Computed values

compound  system  theory  remark  shortest distance from the molecule's Al to an inhibitor's O [Å]  height of the precursor's Al above the undisturbed layer's top heavy atom [Å]  net Bader charge of the adsorbed molecule [e]
amorphous Al₂O₃ with 7.2×10¹⁴ OH/cm²  isopropoxodimethylaluminium adsorbed on a full inhibitor layer of acetic acid (bound by AcOH + OH* → C2H3O2* + H2O; 5.4 per nm²), A = 1.11 nm² per cell  r²SCAN+rVV10  one patch of a glass that a learned potential made; the reference layer relaxed to a lower form; the slab has a lower form  1.90  1.1  0.02